Simulation summary

crystal; symmetry; method; bulk modulus [GPa]; measured
CrC7O5NHF2; P-1; r2SCAN+rVV10; 13; -
S5SeW3; Cmc2_1; r2SCAN+rVV10; 58; -
potassium zinc arsenide (KZnAs); P4/nmm; r2SCAN+rVV10; 34; -
Mg2Zr6N9; C2/m; DFT-r2SCAN; 203; -
silver molybdenum oxide (Ag12Mo4O17); P2/m; r2SCAN+U; 70; -
Ag7AsHgO8STe2; P2_1; DFT-r2SCAN; 47; -
nickel germanide (NiGe2); Fm-3m; DFT-r2SCAN; 122; -
lutetium vanadium oxide (LuV2O6); P-1; r2SCAN+U; 110; -
Ge3SiV4Zr4; Pm; DFT-r2SCAN; 139; -
Ti5Re3Ru intermetallic; P3m1; DFT-r2SCAN; 208; -
Co9I25Ni4PdSi13Y26; R3; DFT-r2SCAN; 22; -
perovskite KMgF3; Pm-3m; DFT-r2SCAN; 78; bulk modulus = 75.11 GPa (cubic perovskite, 293 K, adiabatic, from single-crystal elastic constants, ultrasonic pulse)
actinium bismuth sulfide (Ac3BiS3); P2_13; r2SCAN+rVV10; 56; -
C3LiO2Ta2Zr2; R-3m; DFT-r2SCAN; 189; -
yttrium carbide (Y2C); P-3m1; DFT-r2SCAN; 62; -
Na2Yb2Th5 intermetallic; P-3m1; r2SCAN+rVV10; 29; -